Calculated properties

r2SCAN+rVV10 gives the band of the symmetric Si-H stretch of SiH2 bonded to Cl and Ge (one mode per cell) at the reacting site after the step SiH2Cl2(g) → SiH2Cl* + Cl* (at the two atoms of one dimer (bare Si and bare Ge)) on Si(001)-(2×1) surface terminated with hydrogen except at the reaction site (2.4 nm² supercell) (remark: not checked against measurements; the product may have lower forms) a surface-normal component of the infrared intensity per cell of 0.4 km/mol.

rev-vdW-DF2 predicts that the band of the bend of OH bonded to Si (the lower in wavenumber of 2 such; 2 modes per cell) at the reacting site before the step O-H* + O-HfCl3* → (O)2HfCl2* + HCl (earlier: HfCl4 binds at O-H and loses Cl as HCl) on amorphous SiO2 with 4.1 OH per nm² (1.5 nm² cell) (remark: not checked against measurements; one small patch, and a learned potential made the glass) has a surface-normal component of the infrared intensity per cell of 21 km/mol.

rev-vdW-DF2 predicts that the band of the C-H stretch of CH3 bonded to N (the 2nd highest in wavenumber of 7 such; 2 modes per cell) at the reacting site after the step Ta(NMe2)5 → Ta(NMe2)4* + NMe2* on clean Ru(0001) (1.0 nm² supercell) (remark: not checked against measurements; the product may have lower forms) has a surface-normal component of the infrared intensity per cell of 4.7 km/mol.

DFT-PBEsol gives the band of the Si-N stretch of NH2 bonded to Si (2 modes per cell) at the reacting site after the step N-H* + HfCp(NMe2)3 → N-Hf(C5H5)(NMe2)2* + HNMe2 on β-Si3N4(0001) with surface densities of 6.0 nm⁻² for NH2 and 6.0 nm⁻² for NH (1.5 nm² supercell) (remark: not checked against measurements; the product may have lower forms) a surface-normal component of the infrared intensity per cell of 1.7 km/mol.

r2SCAN+rVV10 gives the band of the symmetric C-H stretch of CH2 bonded to C and Ir (mixed with the antisymmetric C-H stretch of CH3 bonded to C; one mode per cell) at the reacting site before the step Et* + H* → C2H6 (earlier: C2H6 dissociates at a bond to H) on clean Ir(111) (1.0 nm² supercell) (remark: not checked against measurements) a surface-normal component of the infrared intensity per cell of 3.9 km/mol.

DFT-PBEsol gives the band of the scissor of SiH2 bonded to two O (one mode per cell) at the reacting site after the step O-H* + O-SiH2(NEt2)* → (O)2SiH2* + HNEt2 (earlier: SiH2(NEt2)2 binds at O-H and loses NEt2 as HNEt2) on amorphous InGaZnO4 with 6.9 OH/nm² (1.2 nm² supercell) (remark: not checked against measurements; one small patch, and a learned potential made the glass; the product may have lower forms) a surface-normal component of the infrared intensity per cell of 70 km/mol.